Simulation summary

PBEsol+D3 gives Rb6ClBr5 (C2/m) a calculated band gap of 4.0 eV.
PET-OMat-S (machine-learned potential) predicts that ordered Sn0.5Ge0.5(0001) surface (R-3m) (14.1 Å film, hydrogen-capped) has a surface energy relative to the bulk and H2 molecules of 0.360 J/m².
PBEsol gives Cd substituting for Mn in CuMnO2 (C2/m) (1 in 9) (remark: not the ground state) a lattice constant a of 5.500 Å, a lattice constant b of 2.949 Å, a lattice constant c of 5.849 Å, a mean distance from the doped site to its 4 nearest neighbours of 2.215 Å and a change in volume per atom of 1.395 %.
PBEsol gives the (110) surface of AgCu3O2 (Cmce) (4.4 Å film) (remark: doubtful: the cells may differ in a second way, such as a distortion that only some of them made, so their differences needn't come from the stated change) a mean distance to the nearest neighbour of 1.904 Å, a distance between the film's outermost nuclei of 4.344 Å and a shortest distance between two atoms of 1.799 Å.
PBE predicts that Ba2InBi(010) surface (Amm2) (5.3 Å film) has a work function of 2.4 eV.
RPBE+D3 gives AuLiGa(110) surface (F-43m) (14.9 Å film) a calculated band gap of 0.0 eV.
HSE06@PBE predicts that the (110) surface of vacancy-ordered double perovskite Cs2SnCl6 (Fm-3m) (14.6 Å film) has an electron affinity of 4.1 eV.
PBE+D3(BJ) predicts that a sheet of O1-CoO2 (5 layers) has a work function of 7.6 eV.
PBEsol gives CoPtNi(11-20) surface (P3m1) (6.6 Å film) a density of states within about 0.2 eV of the Fermi level of 1.216 states/eV per atom, a spin polarisation near the Fermi level of -60.36 % and a largest spin moment on one atom of 1.974 μB.
PBEsol gives As substituting for Ge (site 5 of 5) in SnGe4 (Imm2) (6.25% As) a lattice constant a of 4.190 Å, a lattice constant b of 20.67 Å, a lattice constant c of 5.869 Å, a mean distance from the doped site to its 4 nearest neighbours of 2.523 Å and a change in volume per atom of 1.248 %.
PBE0@PBE gives ordered Ga0.5Al0.5Sb(11-20) surface (R3m) (4.4 Å film) a calculated band gap of 2.4 eV.
PBE predicts that WNbO4(010) surface (Cmmm) (3.5 Å film) has a work function of 5.2 eV.
PBE predicts that ordered Hf0.5Zr0.5Ge(100) surface (Pmmn) (4.0 Å film) has a work function of 3.6 eV.
LDA gives ordered PbGeSeS0.5Te1.5 (Cm) (remark: doubtful: the cell and its end members may not have kept one structure) an energy of mixing from Pb2Ge2Se3Te3 and Pb2Ge2S3Te3 in the Cm structure of -4.531 meV/atom.
PW91 predicts that TiSe(001) surface (Pnma) (6.3 Å film) (remark: doubtful: it includes the strain energy of another functional's geometry) has a surface energy of 0.8 J/m².
PET-OMat-S (machine-learned potential) predicts that CaCoNiAs2 (I-4m2) has a shear modulus (Hill average) of 40.91 GPa, a Young's modulus (Hill average) of 105.4 GPa, an elastic constant C11 of 172.4 GPa, an elastic constant C12 of 37.10 GPa, an elastic constant C13 of 56.53 GPa and an elastic constant C33 of 109.6 GPa.
PBEsol predicts that the neutral Y vacancy in YAl2N3 (P-3m1) (24-atom cell) (remark: doubtful: the moment doesn't fit the electron count, so bands are partly filled on this k-mesh) has a net spin moment of the cell of 2.395 μB and a largest spin moment on one atom of 0.175 μB.
PBEsol+D3(BJ) predicts that GaSb(100) surface (I-4m2) (16.3 Å film) has a work function of 4.3 eV. When GaSb (F-43m) is measured, the work function is 4 eV (single crystal, (100) face, p-type).
HSE06@PBE predicts that ordered GaTe0.25Se0.75 (P2/m) has a calculated band gap of 1.4 eV.
LDA gives a neutral Te vacancy (next to 3 Cr) in MoCrTe4 (P-6m2) (24-atom cell) a density of states within about 0.4 eV of the Fermi level of 0.476 states/eV per atom, a spin polarisation near the Fermi level of 20.83 %, a net spin moment of the cell of 5.865 μB and a largest spin moment on one atom of 1.857 μB.
PBE predicts that Sc2GaN3(100) surface (Cmc21) (16.1 Å film) has an electron affinity of 1.9 eV.
PBE gives PdNiSi2 (P4mm) a calculated band gap of 0.0 eV.
r2SCAN gives CuSnF6 (P-1) a largest spin moment on one atom of 0.805 μB.
r2SCAN gives HfZr3Si4Se2S2 (I4mm) a formation energy of -1.3 eV per atom.
PBE+D3(BJ) gives TaMoS2Se2 (P-6m2) a lattice constant a of 3.285 Å and a lattice constant c of 12.36 Å.
PBEsol gives the (11-20) surface of BeTiCTe (R3m) (5.0 Å film) (remark: doubtful: the cells may differ in a second way, such as a distortion that only some of them made, so their differences needn't come from the stated change) a mean distance to the nearest neighbour of 1.932 Å, a distance between the film's outermost nuclei of 4.334 Å and a shortest distance between two atoms of 1.746 Å.
r2SCAN gives the neutral Hf vacancy in HfTa2NbC4 (Cmmm) (32-atom cell, from the pure elements) a formation energy of 5.5 eV.
r²SCAN+SOC predicts that a sheet of InGaSe2 (R3m) (1 layer) (remark: doubtful) has an ionization energy of 6.0 eV.
PBE+U predicts that a (100) film of MnCoF4 (about 10 Å thick ({110} on the underlying tetragonal axes), with Cl for the outermost F) has a largest spin moment on one atom of 4.590 μB.
PBEsol gives a neutral Mn vacancy in Mn2Co2N (Cmmm) (25-atom cell) a density of states within about 0.4 eV of the Fermi level of 0.956 states/eV per atom, a spin polarisation near the Fermi level of 9.59 %, a net spin moment of the cell of 28.53 μB and a largest spin moment on one atom of 2.068 μB.
PBEsol predicts that the neutral Mg vacancy (site 2 of 2) in CaMg3H8 (Immm) (24-atom cell, from the pure elements) has a formation energy of 3.1 eV.
rev-vdW-DF2 predicts that the neutral Se vacancy (site 2 of 3) in NbMoSe3Te (P3m1) (24-atom cell) has a density of states within about 0.4 eV of the Fermi level of 0.331 states/eV per atom.